Within rev-vdW-DF2, HgSbNI2 in Amm2, #38 is found to have a V/N of 33.3 Å³ per atom. InI in Cmcm (-1.6% uniaxial strain along [010]) was studied in GGA-PBEsol, where its CBM effective mass equals 0.19 m_0. TiHfMn2O6 in R3, #146 was studied in GGA-PBEsol, where its magnetic moment equals 0.00 Bohr magnetons per atom. Within CHGNet 0.3.0 (machine-learned potential), Ge2TeSe in R3m, #160 (-3% isotropic strain within the (0001) plane) is found to have a V/N of 25.2 Å³ per atom. CoNiSi in F-43m was studied in GGA-PBE, where its lowest q = 0 optical phonon frequency ν_opt (minus sign if imaginary) equals 227.0 cm-1. Within GGA-PBEsol, WMoGeSi3 in Cm (+1.5% uniaxial strain along [100]) is found to have a maximum distance from Ge to its first-shell neighbors of 2.689 angstrom and an average transverse strain of -0.253 %. Ni7Ru2Fe2Mn in Pmmm, #47 was studied in MACE-MPA-0 (machine-learned potential) (remark: without LO-TO splitting), where its highest optical phonon frequency at Γ equals 256 cm-1. Al2NP in P3m1, #156 (P = 20 GPa) was studied in PBE0, where its calculated lowest direct band-gap energy E_dir equals 1.031 eV.